DFT results

YP₂ (P2₁/c) was studied in r²SCAN, where its plasma frequency equals 0.56 eV, its rms Fermi velocity equals 2.81 ×10⁵ m/s, its resistivity times mean free path equals 455 ×10⁻¹⁶ Ω m², its lowest plasma frequency equals 0.31 eV, its highest plasma frequency equals 0.67 eV and its resistivity times mean free path along best axis equals 333 ×10⁻¹⁶ Ω m². Within r²SCAN, Pt₄Pd₅ (I4/mmm) (remark: elastically unstable) is found to have a density of 15.9 g/cm³. Within r²SCAN, ZrSc₂Li₂Se₆ (C2/m) is found to have a mean Bader charge (Li) of 0.91 e, a mean Bader charge (Sc) of 1.80 e, a mean Bader charge (Zr) of 2.08 e and a mean Bader charge (Se) of -1.25 e. Within r²SCAN, Co₂ThAs₂ (P4/nmm) is found to have a states at the Fermi level of 0.32 per eV per atom. ordered Cs₃OBr₀.₅Cl₀.₅ (R3) was studied in r²SCAN+rVV10 shifted to the HSE06 gap, where its theoretical onset above band gap equals 1.28 eV, its onset of direct absorption at 10 per μm equals 4.49 eV, its direct absorption at 589 nm equals 0.47 per μm and its efficiency of an ideal solar cell 0.5 μm thick by direct absorption equals 10.2 %. AlSO₄F (C2/c) was studied in r²SCAN, where its elastic constant (C44) equals 37.3 GPa, its elastic constant (C55) equals 95.0 GPa, its elastic constant (C66) equals 57.8 GPa, its elastic constant (C15) equals 20.8 GPa, its elastic constant (C25) equals 12.1 GPa and its elastic constant (C35) equals -4.1 GPa. Within r²SCAN+U, K3Ni2O4 (P21/m) is found to have a Curie Weiss temperature of 3.2 K. Within r²SCAN, YRuIn5 (P4/mmm) is found to have a states at the Fermi level of 0.38 per eV per atom. Within r²SCAN, FeMnLaC₂ (I4̄m2) is found to have a volume of 12.6 Å³ per atom. Within r²SCAN, Ti₂CaF₁₀ (C2) is found to have a field gradient Vzz (Ca) of -1.53 ×10²¹ V/m², a field gradient's asymmetry (Ca) of 0.88, a quadrupole coupling size (Ca) of 1.51 MHz, a highest NQR line (Ca) of 0.296 MHz, a field gradient Vzz (Ti) of 8.68 ×10²¹ V/m² and a field gradient's asymmetry (Ti) of 0.40. CrAl₃O₆ (Pc) was studied in r²SCAN+U, where its bulk modulus equals 250 GPa. Within r²SCAN+rVV10, NdNaSe₂ (R3̄m) is found to have a mean Bader charge (Na) of 0.86 e, a mean Bader charge (Nd) of 1.88 e and a mean Bader charge (Se) of -1.37 e.